Computed values

1. a-InGaZnO4, Ga atom (bonded to 5 O; 3.93 Å from the defect) at interstitial H (charge -1; as a hydroxyl; nearest metals In at 2.5 Å, Ga at 2.6 Å, Ga at 2.7 Å, In at 2.8 Å and Ga at 2.9 Å): DFT (r2SCAN) (remark: such values missed their lab check; a learned potential made the glass; metals trap two of the electrons, and in HSE06 such forms are almost never as stable as charge +1) quadrupole coupling C_Q of ⁷¹Ga -23.3 MHz, field-gradient asymmetry η 0.88